Simulation summary

crystal  space group  theory  remark  result
tetragonal VTaO4  No. 109  HSE06  -  computed band gap 2.80 eV
rhombohedral SrBa2TeO6  No. 148  r2SCAN  -  computed band gap 4.26 eV
Fe4Pt  I4/m  r2SCAN  -  V/N 12.6 Å^3/atom
Zr2Ge  Pnma  r2SCAN  the magnetic order is undecided  maximum magnetic moment on an individual atom 0.35 μ_B; μ_0M_s 0.13 T; Fermi-level spin polarization magnitude 15 %; E(lowest non-FM order) − E(FM) 2 meV per magnetic atom
pyrochlore calcium pyrotantalate  -  r2SCAN  -  net magnetization 0.00 μB per atom
rhombohedral Ti4KN5  No. 166  r2SCAN  -  shear modulus 125 GPa; elastic modulus (E) 309 GPa
rhombohedral In3Te  No. 166  r2SCAN+rVV10  -  shear modulus 19 GPa; elastic modulus (E) 49 GPa
monoclinic Sn4Te3Se  No. 13  r2SCAN+rVV10  without spin-orbit coupling  computed band gap 0.00 eV